IrSi [#62], Rh in solid solution, rich limits set by the pure elements or spontaneous vacancies, ignoring other compounds by DFT (r2SCAN) (remark: this method missed its lab check; this route is in doubt) => equilibrium activation energy Q for diffusion via Ir vacancies in the Ir-rich limit, measured from its lowest-energy site 4.71 eV, Ir-rich equilibrium activation enthalpy of diffusion via V_Si, with its most stable site as the zero of energy 4.32 eV, Si-rich equilibrium activation enthalpy of diffusion via V_Ir, with its most stable site as the zero of energy 3.25 eV, equilibrium activation energy Q for diffusion via Si vacancies in the Si-rich limit, measured from its lowest-energy site 8.71 eV
IrO2 [#136], Os in solid solution, rich limits set by the pure elements or spontaneous vacancies, ignoring other compounds by PBEsol on r²SCAN geometries (remark: the same calculation in r2SCAN missed its lab check) => equilibrium activation energy Q for diffusion via Ir vacancies in the Ir-rich limit, measured from its lowest-energy site 7.64 eV, O-rich equilibrium activation enthalpy of diffusion via V_Ir, with its most stable site as the zero of energy 4.98 eV